Within DFT (PBEsol), cubic perovskite BaBiO3 (P = 6 GPa) is found to have a density of states within about 0.2 eV of the Fermi level of 0.153 states/eV per atom.
MgZrZn in P4/nmm (in the MgZrAg lattice) was studied in HISS, where its density of states within about 0.2 eV of the Fermi level equals 0.503 states/eV per atom.
Within rev-vdW-DF2, GeBiS in C2/m is found to have a density of states within about 0.2 eV of the Fermi level of 0.182 states/eV per atom.
TiMnRh2 in P4/mmm was studied in SCAN (remark: not the ground state), where its density of states within about 0.2 eV of the Fermi level equals 0.482 states/eV per atom, its mean Fermi velocity equals 4.148 10⁵ m/s, its spin polarisation near the Fermi level equals 10.86 % and its largest spin moment on one atom equals 3.793 μB.
VMo2 in P-3m1 was studied in MS0, where its density of states within about 0.2 eV of the Fermi level equals 0.547 states/eV per atom, its mean Fermi velocity equals 6.434 10⁵ m/s and its energy relative to the I4/mmm structure equals 18.71 meV/atom.
Within HSE06 hybrid DFT, BaMg2LaFe in P4/mmm (+2% equibiaxial strain in (001)) is found to have a density of states within about 0.2 eV of the Fermi level of 0.487 states/eV per atom.
Within DFT (PBEsol), WCu4 in R-3m (in the WPd4 lattice) is found to have a density of states within about 0.2 eV of the Fermi level of 0.519 states/eV per atom, an elastic constant C11 of 103.7 GPa, an elastic constant C12 of 120.4 GPa, an elastic constant C13 of 28.15 GPa, an elastic constant C33 of 118.1 GPa and an elastic constant C44 of 29.78 GPa.
Sr2Pt6Si in C2/m (-1.5% axial strain in the [100] direction) was studied in DFT (PBEsol), where its density of states within about 0.2 eV of the Fermi level equals 0.340 states/eV per atom, its energy relative to the unstrained cell equals 2.302 meV/atom and its uniaxial stress, positive in tension equals -2.627 GPa.
CdY2Cu2 in P4/mbm (in the MgY2Cu2 lattice) was studied in AM05, where its density of states within about 0.2 eV of the Fermi level equals 0.968 states/eV per atom.
Within DFT-LDA, MnCo2Pb in Fm-3m is found to have a density of states within about 0.2 eV of the Fermi level of 0.373 states/eV per atom, a mean Fermi velocity of 5.108 10⁵ m/s, a spin polarisation near the Fermi level of 65.05 % and a largest spin moment on one atom of 3.063 μB.
Within DFT (PBEsol), Ti3SiB in Cmcm (P = 4 GPa) is found to have a density of states within about 0.2 eV of the Fermi level of 0.655 states/eV per atom.
Within mBEEF, Sn2Ge3C in P3m1 is found to have a density of states within about 0.2 eV of the Fermi level of 0.084 states/eV per atom.
Cu2NiSn in P4/mmm (-4.5% uniaxial deformation along [110], cell otherwise fixed) was studied in DFT (PBEsol), where its density of states within about 0.2 eV of the Fermi level equals 0.407 states/eV per atom, its mean Fermi velocity equals 7.443 10⁵ m/s, its energy relative to the unstrained cell equals 24.83 meV/atom and its uniaxial stress, positive in tension equals -14.75 GPa.
Within SCAN+rVV10, NiPtCuAl3 in Pmm2 is found to have a density of states within about 0.2 eV of the Fermi level of 0.416 states/eV per atom.
Within r2SCAN+rVV10, NbSn2S3Se3 in R3 (P = 6 GPa) (remark: doubtful: the average over energy may be far from the value at the Fermi level itself, and can even change the other way) is found to have a density of states within about 0.2 eV of the Fermi level of 0.223 states/eV per atom.
Within r2SCAN meta-GGA, AgCu2Al in Pm is found to have a density of states within about 0.2 eV of the Fermi level of 0.271 states/eV per atom.